Q: What does drift-diffusion with the PBEsol barrier (HSE06 oxide band edges) give for ZrN deposited on a bilayer of 1.8-nm-thick HfO₂ atop 0.82-nm-thick SiO₂, with 1 Al and 1 Y incorporated in the capping plane?
A: The gate-source threshold voltage is -0.801 V and the channel charge density is 22.8 10¹²/cm².

Task: estimate the drift-diffusion with the PBEsol/HSE06 barrier result for the TiN/2.35 nm HfO₂/0.4 nm SiO₂ gate stack (cap plane: 1 Sc + 2 Zr, O-plane vacancies: 3, contact-plane vacancies: 4, 2nd plane: 1 C).
Answer: gate-source threshold voltage 0.540 V and channel charge density 2.71 10¹²/cm²

Task: estimate the VASP (PBE) result for MoC on 2.2 nm HfO2 and 1 nm SiO2, cap plane with 2 Y, contact plane with 3 Ta and 1 Ti.
Answer: gate-source threshold voltage 0.0480 V, log10 of the gate leakage current density -6.25 A/cm² and effective work function 4.28 eV

Task: estimate the DFT code (LDA) result for TiC/HfO₂ (2.1 nm)/SiO₂ (0.5 nm) gate stack with 3 vacancies in the oxygen plane, 4 vacancies in the contact plane and 4 N in the second plane.
Answer: gate-source threshold voltage 0.0600 V, log10 of the gate leakage current density -2.99 A/cm², channel charge density 11.5 10¹²/cm², effective work function 4.26 eV and ideal work of separation 10.9 J/m2

Q: What does our DFT code (LDA) give for the HfN gate on 2.1 nm HfO₂ with a 0.5 nm SiO₂ interfacial layer and an oxygen plane incorporating 2 C and 1 N?
A: The gate-source threshold voltage is 0.175 V, the log10 of the gate leakage current density is -3.49 A/cm², the channel charge density is 9.24 10¹²/cm², the effective work function is 4.37 eV and the ideal work of separation is 9.15 J/m2.